Calculated properties

| Compound | Symmetry | System | Theory | Remark | ΔE_sub [eV] |
|---|---|---|---|---|---|
| In5AlP2As4 | P3m1 | Te substituting for P (next to 3 Al and 1 In), 1 in 8 | DFT-HSE06 | doubtful: it includes the strain energy of another functional's geometry | 0.6 |